Formula	Symmetry	System	Theory	Remark	Result
AlFe10B3	Fm-3m, #225	-	r2SCAN	-	volume 10.8 Å^3/atom
ordered InSb0.125As0.875	F-43m, #216	-	r2SCAN+rVV10	-	volume 28.9 Å^3/atom
Sc2Co2O3Se2	Immm, #71	-	r2SCAN+U	-	maximum magnetic moment on an individual atom 2.41 Bohr magnetons; saturation magnetization 0.00 T; magnetic energy difference ΔE = E_other − EFM (lowest-energy other order) -53 meV per magnetic atom
AuLaSb2	P4/nmm, #129	-	r2SCAN+rVV10	-	enthalpy of formation -0.87 eV/atom
Ti5Ba2O9	Pmm2, #25	-	r2SCAN+U	-	ρ 5.49 g/cm3; energy relative to competing phases 40 meV atom⁻¹
(001)-oriented BeSr2O3 surface	C2/c, #15	-	r2SCAN	may be polar	surface energy per unit area 1.54 J m⁻²
Gd3CuO6	Cmc21	-	r2SCAN+U	the magnetic order is undecided	net magnetic moment μ 1.90 μB/atom
Cr22MoC6	Fm-3m, #225	-	r2SCAN	-	enthalpy of formation 0.12 eV/atom
Mn2Fe3W(PO4)6	R3	-	r2SCAN+U	-	maximum magnetic moment on an individual atom 4.33 Bohr magnetons; saturation magnetization 0.10 T; magnetic energy difference ΔE = E_other − EFM (lowest-energy other order) -17 meV per magnetic atom
AlK3O3	C2/m, #12	-	diffusion Monte Carlo on cohesion (with LDA's fixed nodes)	-	DMC cohesive energy 4.23 eV/atom
CaRb2F4	I4/mmm, #139	-	AFQMC on cohesion (with the RPA's size correction)	-	atomisation energy per atom calculated with AFQMC 4.441 eV/atom; relative correlation contribution to the cohesive energy 26 %
Cr4AlGeC2	P-6m2	(0001) surface	r2SCAN	-	surface energy per unit area 1.87 J m⁻²